Calculations on tetragonal scheelite bismuth vanadium tetraoxide (-2% uniaxial strain parallel to [001]) with r²SCAN yield a me* of 1.14 m_e.
With r²SCAN, we obtain for CaNi2Ga [P63/mmc] (constrained to the LaNi2Ga lattice) an average nearest-neighbor distance of 2.502 Å and a mean distance between the calcium site and the 14 closest atoms of 3.218 Å.
Calculations on Ti4VGe3 [I4/mcm] (-2.4% uniaxial strain parallel to [110]) with r²SCAN yield an atomic volume of 15.2 Å^3/atom.
With PET-OMat-S (machine-learned potential), we obtain for YAuSnS3 [Cmcm] an atomic volume of 25.0 Å^3/atom.